First-principles data

Ta-Ag compound TaAg3 (P4/nmm, no. 129) / HSE06 / electronic density of states near the Fermi level (within about 0.2 eV) 0.373 states/eV per atom
Ba-Pd-Ag compound Ba2Pd2Ag (C2/c, no. 15) / LDA / electronic density of states near the Fermi level (within about 0.2 eV) 0.447 states/eV per atom